half-Heusler FeTiTe was studied in r²SCAN + SOC (remark: The undoped crystal's own electrons and holes change the coefficient by 10 μV/K or more up to 10¹⁸ per cm³ at 900 K, and the second set's often at heavier doping and lower temperature too. Those values hang on the gap, and on giving electrons and holes the same relaxation time. r2SCAN usually makes a gap too narrow), where its relaxation-time-normalized electrical conductivity of the undoped crystal at 900 K equals 0.0089 ×10¹⁸ per Ω m s.
RbAuTe [Pmma] was studied in r²SCAN + SOC (remark: The undoped crystal's own electrons and holes change the coefficient by 10 μV/K or more up to 10¹⁸ per cm³ at 900 K, and the second set's often at heavier doping and lower temperature too. Those values hang on the gap, and on giving electrons and holes the same relaxation time. r2SCAN usually makes a gap too narrow. HSE06 gives these bands a gap of 1.40 eV), where its relaxation-time-normalized electrical conductivity of the undoped crystal at 600 K equals 0.00021 ×10¹⁸ per Ω m s and its relaxation-time-normalized electrical conductivity of the undoped crystal at 900 K equals 0.012 ×10¹⁸ per Ω m s.
W3MoTe6Se2 [P3m1] was studied in r²SCAN + SOC (remark: The undoped crystal's own electrons and holes change the coefficient by 10 μV/K or more up to 10¹⁹ per cm³ at 300 K, up to 10¹⁹ at 600 K and up to 10²⁰ at 900 K, and the second set's often at heavier doping and lower temperature too. Those values, of which some even have their sign reversed, hang on the gap, and on giving electrons and holes the same relaxation time. r2SCAN usually makes a gap too narrow. HSE06 gives these bands a gap of 0.30 eV), where its relaxation-time-normalized electrical conductivity of the undoped crystal at 300 K equals 0.11 ×10¹⁸ per Ω m s, its relaxation-time-normalized electrical conductivity of the undoped crystal at 600 K equals 0.98 ×10¹⁸ per Ω m s and its relaxation-time-normalized electrical conductivity of the undoped crystal at 900 K equals 2.3 ×10¹⁸ per Ω m s.
SrCu4As2 [R-3m] was studied in r²SCAN + SOC (remark: The undoped crystal's own electrons and holes change the coefficient by 10 μV/K or more up to 10²¹ per cm³ at 300 K, up to 10²¹ at 600 K and up to 10²¹ at 900 K, and the second set's often at heavier doping and lower temperature too. Those values, of which some even have their sign reversed, hang on the overlap, and on giving electrons and holes the same relaxation time. r2SCAN can close a real gap. HSE06 gives these bands no gap), where its intrinsic σ/τ along the a axis at 300 K equals 180 ×10¹⁸ per Ω m s, its intrinsic σ/τ along the a axis at 600 K equals 180 ×10¹⁸ per Ω m s, its intrinsic σ/τ along the a axis at 900 K equals 190 ×10¹⁸ per Ω m s, its conductivity-to-relaxation-time ratio (undoped, c direction, 300 K) equals 140 ×10¹⁸ per Ω m s, its conductivity-to-relaxation-time ratio (undoped, c direction, 600 K) equals 140 ×10¹⁸ per Ω m s and its conductivity-to-relaxation-time ratio (undoped, c direction, 900 K) equals 150 ×10¹⁸ per Ω m s.